{"formula": "isolated neutral Se–Ag diatomic system", "case": "lowest electronic state found, positive if the Ag end is positive", "xc": "scalar-relativistic r2SCAN", "dipole moment μ at an interatomic distance of 0.3 Å [D]": -1.90, "dipole moment μ at an interatomic distance of 0.35 Å [D]": 1.06, "dipole moment μ at an interatomic distance of 0.4 Å [D]": -1.82, "dipole moment μ at an interatomic distance of 0.45 Å [D]": 3.79, "dipole moment μ at an interatomic distance of 0.5 Å [D]": -2.26, "dipole moment μ at an interatomic distance of 0.6 Å [D]": -3.40}
{"formula": "gaseous CF2CO", "xc": "PBE0-D3(BJ)", "μD [D]": 0.07, "E_HOMO [eV]": -7.00, "calculated HOMO–LUMO separation [eV]": 4.38, "zero-point energy (ZPE) [kJ mol⁻¹]": 47.6, "molar entropy in the standard state at 298 K [J/(mol K)]": 288}
{"formula": "isolated neutral Mn–Kr diatomic system", "case": "lowest electronic state found, positive if the Kr end is positive", "xc": "scalar-relativistic r2SCAN", "dipole moment μ at an interatomic distance of 3.25 Å [D]": 1.20, "dipole moment μ at an interatomic distance of 3.5 Å [D]": 0.77, "dipole moment μ at an interatomic distance of 3.75 Å [D]": 0.45}
{"formula": "isolated neutral Rh–Re diatomic system", "case": "lowest electronic state found, positive if the Re end is positive", "xc": "scalar-relativistic r2SCAN", "dipole moment μ at an interatomic distance of 1.5 Å [D]": 0.21, "dipole moment μ at an interatomic distance of 1.6 Å [D]": 0.47, "dipole moment μ at an interatomic distance of 1.8 Å [D]": 0.92, "dipole moment μ at an interatomic distance of 2 Å [D]": -1.02, "dipole moment μ at an interatomic distance of 2.2 Å [D]": -0.55}
{"formula": "gaseous ZnH(hmds)", "case": "name: (bis(trimethylsilyl)amido)hydridozinc", "xc": "ωB97M-V without VV10//ωB97X-D3(BJ)", "magnitude of the dipole moment [D]": 0.05}
{"formula": "gaseous Ru(CO)5", "xc": "PBE0-D3(BJ)", "μD [D]": 0.00, "E_HOMO [eV]": -7.12, "calculated HOMO–LUMO separation [eV]": 5.68, "zero-point energy (ZPE) [kJ mol⁻¹]": 108.5, "molar entropy in the standard state at 298 K [J/(mol K)]": 442}
{"formula": "isolated neutral Br–La diatomic system", "case": "lowest electronic state found, positive if the La end is positive", "xc": "scalar-relativistic r2SCAN", "dipole moment μ at an interatomic distance of 0.7 Å [D]": 0.24, "dipole moment μ at an interatomic distance of 0.8 Å [D]": 1.12, "dipole moment μ at an interatomic distance of 0.9 Å [D]": 1.92, "dipole moment μ at an interatomic distance of 1 Å [D]": 2.23, "dipole moment μ at an interatomic distance of 1.1 Å [D]": 2.11, "dipole moment μ at an interatomic distance of 1.2 Å [D]": 1.00}
{"formula": "isolated neutral Zn–As diatomic system", "case": "lowest electronic state found, positive if the As end is positive", "xc": "scalar-relativistic r2SCAN", "dipole moment μ at an interatomic distance of 1.2 Å [D]": -0.64, "dipole moment μ at an interatomic distance of 1.3 Å [D]": -1.07, "dipole moment μ at an interatomic distance of 1.4 Å [D]": -1.46, "dipole moment μ at an interatomic distance of 1.5 Å [D]": -1.80, "dipole moment μ at an interatomic distance of 1.6 Å [D]": -2.11, "dipole moment μ at an interatomic distance of 1.8 Å [D]": -2.61}
{"formula": "gaseous Si(OCH3)2(OSiH3)(CH2CH2CH3)", "xc": "ωB97X-D3(BJ)", "permanent electric dipole moment (μ) [D]": 1.49}
{"formula": "gaseous Pt(SiH2CH3)(MeCp)(CH3)2", "xc": "ωB97X-D3(BJ)", "permanent electric dipole moment (μ) [D]": 2.06}
{"formula": "gaseous Cu(CH3O)", "xc": "ωB97X-D3(BJ)", "permanent electric dipole moment (μ) [D]": 4.35}
{"formula": "gaseous Ir(C2H5)(CO)2", "xc": "ωB97X-D3(BJ)", "permanent electric dipole moment (μ) [D]": 3.21}
{"formula": "isolated neutral Mg–As diatomic system", "case": "lowest electronic state found, positive if the As end is positive", "xc": "scalar-relativistic r2SCAN", "dipole moment μ at an interatomic distance of 0.5 Å [D]": 0.51, "dipole moment μ at an interatomic distance of 0.6 Å [D]": -1.09, "dipole moment μ at an interatomic distance of 0.7 Å [D]": -0.68, "dipole moment μ at an interatomic distance of 0.8 Å [D]": -0.94, "dipole moment μ at an interatomic distance of 0.9 Å [D]": -1.27, "dipole moment μ at an interatomic distance of 1 Å [D]": -1.55}
{"formula": "isolated neutral Al–K diatomic system", "case": "lowest electronic state found, positive if the K end is positive", "xc": "scalar-relativistic r2SCAN", "dipole moment μ at an interatomic distance of 2.6 Å [D]": 7.62, "dipole moment μ at an interatomic distance of 2.8 Å [D]": 6.03}
{"formula": "isolated neutral P–Bi diatomic system", "case": "lowest electronic state found, positive if the Bi end is positive", "xc": "scalar-relativistic r2SCAN", "dipole moment μ at an interatomic distance of 1.3 Å [D]": 0.79, "dipole moment μ at an interatomic distance of 1.4 Å [D]": 0.63, "dipole moment μ at an interatomic distance of 1.5 Å [D]": 0.63, "dipole moment μ at an interatomic distance of 1.6 Å [D]": 0.77, "dipole moment μ at an interatomic distance of 1.8 Å [D]": 1.20, "dipole moment μ at an interatomic distance of 2 Å [D]": 1.62}
{"formula": "isolated neutral Br–Tc diatomic system", "case": "lowest electronic state found, positive if the Tc end is positive", "xc": "scalar-relativistic r2SCAN", "dipole moment μ at an interatomic distance of 1.3 Å [D]": -0.72, "dipole moment μ at an interatomic distance of 1.4 Å [D]": -0.34, "dipole moment μ at an interatomic distance of 1.5 Å [D]": 0.30, "dipole moment μ at an interatomic distance of 1.6 Å [D]": 0.99, "dipole moment μ at an interatomic distance of 1.8 Å [D]": 1.51, "dipole moment μ at an interatomic distance of 2 Å [D]": 2.22}
{"formula": "isolated neutral Sr–Sb diatomic system", "case": "lowest electronic state found, positive if the Sb end is positive", "xc": "scalar-relativistic r2SCAN", "dipole moment μ at an interatomic distance of 0.7 Å [D]": -4.48, "dipole moment μ at an interatomic distance of 0.8 Å [D]": -4.36, "dipole moment μ at an interatomic distance of 0.9 Å [D]": -4.72, "dipole moment μ at an interatomic distance of 1 Å [D]": -5.18, "dipole moment μ at an interatomic distance of 1.1 Å [D]": -5.50, "dipole moment μ at an interatomic distance of 1.2 Å [D]": -5.61}
{"formula": "gaseous SiF4(OH2)", "xc": "PBE0-D3(BJ)", "magnitude of the dipole moment [D]": 2.55, "E_HOMO [eV]": -9.69, "calculated ε_LUMO − ε_HOMO [eV]": 9.03, "zero-point energy (ZPE) [kJ mol⁻¹]": 94.8, "molar entropy under standard conditions of pressure, 298 K [J/(mol K)]": 381, "strongest IR band position (harmonic) [cm⁻¹]": 982}
{"formula": "isolated neutral Kr–I diatomic system", "case": "lowest electronic state found, positive if the I end is positive", "xc": "scalar-relativistic r2SCAN", "dipole moment μ at an interatomic distance of 0.3 Å [D]": -2.50, "dipole moment μ at an interatomic distance of 0.35 Å [D]": -1.35, "dipole moment μ at an interatomic distance of 0.4 Å [D]": -2.10, "dipole moment μ at an interatomic distance of 0.45 Å [D]": 0.37, "dipole moment μ at an interatomic distance of 0.5 Å [D]": -1.89, "dipole moment μ at an interatomic distance of 0.6 Å [D]": -1.60}
{"formula": "gaseous ReCp(CO)2(thf)", "case": "thf: tetrahydrofuran", "xc": "PBE0-D3(BJ)", "magnitude of the dipole moment [D]": 6.05, "E_HOMO [eV]": -5.37, "calculated ε_LUMO − ε_HOMO [eV]": 4.79, "zero-point energy (ZPE) [kJ mol⁻¹]": 581.4, "molar entropy under standard conditions of pressure, 298 K [J/(mol K)]": 524, "strongest IR band position (harmonic) [cm⁻¹]": 1968}
{"formula": "gaseous NiOI", "case": "name: iodooxonickel", "xc": "ωB97M-V without VV10//ωB97X-D3(BJ)", "magnitude of the dipole moment [D]": 0.45}
{"formula": "isolated neutral H–Ne diatomic system", "case": "lowest electronic state found, positive if the Ne end is positive", "xc": "scalar-relativistic r2SCAN", "dipole moment μ at an interatomic distance of 0.25 Å [D]": 2.04, "dipole moment μ at an interatomic distance of 0.3 Å [D]": 2.09, "dipole moment μ at an interatomic distance of 0.35 Å [D]": 2.10, "dipole moment μ at an interatomic distance of 0.4 Å [D]": 2.11, "dipole moment μ at an interatomic distance of 0.45 Å [D]": 2.12, "dipole moment μ at an interatomic distance of 0.5 Å [D]": 2.17}
{"formula": "gaseous Si2H6S (SMILES [SiH3]S[SiH3])", "case": "from the crystal with space group Pbcn, 8 formula units per primitive cell", "xc": "rev-vdW-DF2", "net dipole moment [D]": 0.82, "smallest harmonic vibrational wavenumber ν̃_min [cm⁻¹]": 27, "average silicon–sulfur bond length [Å]": 2.148}
{"formula": "gaseous FeH(CO)3", "case": "name: tricarbonylhydridoiron", "xc": "ωB97M-V without VV10//ωB97X-D3(BJ)", "magnitude of the dipole moment [D]": 0.53}
{"formula": "gaseous In(SiMe3)Cl2", "case": "name: dichloro(trimethylsilyl)indium", "xc": "ωB97M-V without VV10//ωB97X-D3(BJ)", "magnitude of the dipole moment [D]": 5.88}
{"formula": "gaseous Cu(MeCp)2", "xc": "PBE0-D3(BJ)", "magnitude of the dipole moment [D]": 0.66, "E_HOMO [eV]": -5.41, "calculated ε_LUMO − ε_HOMO [eV]": 2.59, "zero-point energy (ZPE) [kJ mol⁻¹]": 579.2, "molar entropy under standard conditions of pressure, 298 K [J/(mol K)]": 497, "strongest IR band position (harmonic) [cm⁻¹]": 1367}
{"formula": "gaseous OsF4", "case": "name: osmium tetrafluoride", "xc": "ωB97M-V without VV10//ωB97X-D3(BJ)", "remark": "a ground state's spin is unsure", "magnitude of the dipole moment [D]": 0.00}
{"formula": "gaseous W(SiCl2F)F5", "xc": "ωB97X-D3(BJ)", "permanent electric dipole moment (μ) [D]": 0.42}
{"formula": "isolated neutral Cs–Os diatomic system", "case": "lowest electronic state found, positive if the Os end is positive", "xc": "scalar-relativistic r2SCAN", "dipole moment μ at an interatomic distance of 2.6 Å [D]": -6.96}
{"formula": "gaseous TaCl3Br2", "case": "name: dibromotrichlorotantalum", "xc": "ωB97M-V without VV10//ωB97X-D3(BJ)", "magnitude of the dipole moment [D]": 0.18}
{"formula": "an isolated pair of neutral Mn and Ga atoms", "case": "lowest electronic state found, positive if the Ga end is positive", "xc": "scalar-relativistic r2SCAN", "dipole moment μ at an interatomic distance of 0.6 Å [D]": -4.44, "dipole moment μ at an interatomic distance of 0.7 Å [D]": -5.14, "dipole moment μ at an interatomic distance of 0.8 Å [D]": -5.67, "dipole moment μ at an interatomic distance of 0.9 Å [D]": -5.20, "dipole moment μ at an interatomic distance of 1 Å [D]": -4.43, "dipole moment μ at an interatomic distance of 1.1 Å [D]": -1.11}
{"formula": "gaseous FeI3", "case": "name: iron triiodide", "xc": "ωB97M-V without VV10//ωB97X-D3(BJ)", "magnitude of the dipole moment [D]": 0.01}